First-principles data

Task: estimate the rev-vdW-DF2//r2SCAN+rVV10 result for H2 adsorption on Si(100)-2×1 with a single H on each atom of every dimer (adsorbed without dissociation, 0.85/nm²) (remark: not checked against measurements).
Answer: adsorption energy (negative if bound) -0.05 eV

Q: What does r2SCAN+rVV10 give for Hf(OtBu)4 adsorbed on hydroxylated α-Al2O3(0001), with 15.3 bridging OH per nm² (adsorbed without dissociation, 0.73/nm²) (remark: not checked against measurements)?
A: The adsorption energy (negative if bound) is -1.12 eV.